Simulation summary

one Ta atom on free-standing monolayer 1T-HfS2 with two S vacancies, one in each face and as close as they can be (at the transition state for passing through) was studied in r2SCAN+rVV10 (remark: the spin state depends on the k-mesh), where its Hirshfeld moment of Ta equals 0.11 μB and its net spin moment equals 1 μB.

Within ωB97X-D3(BJ), the gas-phase reaction HfCl4 + cyclo[CH2SiH2CH2SiH2] → Hf(CH2SiH2CH2SiH2Cl)Cl3 (second reactant: a molecular model of a carbosilane ring of two Si; surface modeled: a low-k organosilicate) (remark: another of the model's groups binds in the highest saddle, which may lie too low) is found to have an activation entropy at 298 K and 1 bar (from separated reactants, singlet path) of -176.8 J/(mol K) and a zero-point contribution to the activation enthalpy (from separated reactants, singlet path) of 6.4 kJ/mol.

A boron interstitial defect (B_i) in silicon (spin state with total moment 0 μB for defect charge +1 and 1 μB for defect charge 0) was studied in DFT-HSE06 (remark: one charge is never the lowest (negative U); from an extrapolated curve; such values missed their lab check), where its relaxation energy (charge 0, from the geometry of charge +1) equals 0.65 eV and its Huang Rhys factor (charge 0, from the geometry of charge +1) equals 31.

an interstitial O2 molecule in amorphous In-Ga-Zn oxide (In:Ga:Zn = 10:1:1) (void-adjacent site, q = 0 geometry: triplet O2, d(O–In) = 2.64 Å, no metal bond on the second O) was studied in DD-PBE0 (remark: a learned potential made the glass; not checked against measurements, and a related check on crystals missed; one site in one model; includes a lasting rearrangement of the glass), where its transition level below conduction band (0/-2) equals 0.83 eV and its transition level below conduction band (-1/-2) equals 0.88 eV.

Tricarbonyl(trimethylenemethane)ruthenium adsorbed on a full inhibitor layer of 1,2,4-triazole (bound by triazole → C2H3N3*; 3.8 per nm²) on clean Ru(0001) (1.57 nm² periodic slab, gas held at 10 Pa) was studied in transition-state theory on r2SCAN+rVV10 (remark: not checked against measurements; the adsorbed precursor has a lower state, perhaps behind a barrier; with estimated vibrations), where its log10 of the equilibrium fractional coverage by the intact molecule, ignoring reactions (250 °C) equals -7.4.

H interstitial near the Si(001) interface with Si4O5N2 (1.3 Å into the Si from interface 1, bonded to 1 Si at charge +1, bonded to 1 Si at charge -1) was studied in DFT-HSE06 (remark: one site in one model; this method missed its lab check), where its isotropic Si-29 hyperfine coupling of the atom with the most spin (charge state 0) equals -134.9 MHz.

the reaction CF3C(O)2CHC(CF3)O* → CF2C(O)CHC(CF3)(O)O* + F* on Cu(111) was studied in optB88-vdW//rev-vdW-DF2 (remark: not checked against measurements), where its reaction energy (each species adsorbed separately) equals 0.64 eV.

an isolated pair of neutral Ge and Tc atoms (lowest electronic state found, spin-unrestricted) was studied in scalar-relativistic MP2 (remark: unlike r2SCAN's), where its net number of unpaired spins (1.8 Å apart) equals 1.

planar-constrained hexagonal h-GaN with 4.17% of the cations replaced by Zn and 4.17% by Ti (fully relaxed Ga44Zn2Ti2N48 supercell, one special quasi-random structure) was studied in HSE06 on r2SCAN+rVV10 geometries (remark: not checked against measurements), where its energy relative to the wurtzite phase equals 437.9 meV per formula unit.

eta2-CuAl (#12) (monocrystalline, zero surface specularity, mean over crystallographic orientations) was studied in PBEsol + a Boltzmann size-effect model (remark: not checked against measurements; its bulk resistivity comes from a calculation that missed its lab check), where its square-wire resistivity at 295 K (5 nm wide) equals 29.8 μΩ cm, its square-wire resistivity at 295 K (10 nm wide) equals 17.3 μΩ cm, its square-wire resistivity at 295 K (20 nm wide) equals 11.0 μΩ cm and its square-wire resistivity at 295 K (50 nm wide) equals 7.11 μΩ cm.

Antisite lanthanum on the silicon sublattice (La_Si) in lanthanum disilicide (#141) was studied in DFT-r2SCAN, where its relaxation volume (96-site supercell) equals 24.6 Å³ and its Bader charge of the antisite La atom equals 0.77 e.

The hydrogen-oxygen pair (H_i–O_N) in aluminum nitride (lowest-energy configuration for each charge state) was studied in DFT-HSE06 (remark: not checked against measurements), where its change in formation energy at a hydrostatic volume change of -1.5% (charge 0) equals 46 meV, its change in formation energy at a hydrostatic volume change of +1.5% (charge 0) equals -47 meV, its change in formation energy at -2% biaxial strain in the (001) plane (charge 0) equals -16 meV, its change in formation energy at +2% biaxial strain in the (001) plane (charge 0) equals -24 meV, its change in formation energy at -1% strain under uniaxial stress along [100] in the most favourable orientation (charge 0) equals 0 meV and its change in formation energy at +1% strain under uniaxial stress along [100] in the most favourable orientation (charge 0) equals -2 meV.

Within r2SCAN on r2SCAN+rVV10 geometries, a surface Ru atom (bonded to 6 Al and 4 Ru, and to F of the adsorbate; level with the adsorbate-free surface's top heavy atom; one of 2 alike) beside reacted MoF6 (split into F5Mo (on Al and Ru) and F (on Al and Ru)) on bare (110) face of RuAl (θ = 1.00 nm⁻²) (remark: other products may be lower) is found to have a Bader charge of Ru (ground state) of -1.57 e and a Bader charge of Ru (with the core hole, counting its charge) of -1.44 e.

A platinum atom occupying a silicon lattice site (Pt_Si) in tungsten disilicide (#139) (rich conditions defined by equilibrium with the elemental solids or by vacancy formation energies falling to zero, other intermetallic or compound phases disregarded) was studied in optB86b-vdW on r2SCAN geometries (remark: not checked against measurements; may not be converged with the cell's size), where its solution energy (W-rich, Pt from bulk Pt) equals 1.29 eV and its solution energy (Si-rich, Pt from bulk Pt) equals 1.75 eV.

Within HSE06 on r2SCAN geometries, an O atom (bonded to 2 In and 1 Zn; 2.84 Å from the defect) at an O vacancy (charge 0; the missing O was bonded to 2 In and 2 Zn; nearest metals In at 1.7 Å, In at 2.2 Å, Zn at 2.2 Å, Zn at 2.6 Å and In at 3.4 Å) in amorphous InGaZnO_x (In/Ga/Zn molar ratio 4/2/3) (remark: such values missed their lab check; a learned potential made the glass) is found to have a quadrupole coupling C_Q of ¹⁷O of 6.35 MHz.

The reaction O-H* + SiCl4 → O-SiCl3* + HCl on methylated a-SiO2 (SiOCH model) with 2.8 Si-CH3 and 1.4 OH per nm² (surface cell area 1.45 nm²) was studied in r2SCAN+rVV10 (remark: this method missed its lab check on barriers; one patch of a glass that a learned potential made; the slab may have a lower form), where its activation barrier (from the adsorbed state) equals 1.03 eV and its transition-state energy (relative to the separated reactants) equals 0.56 eV.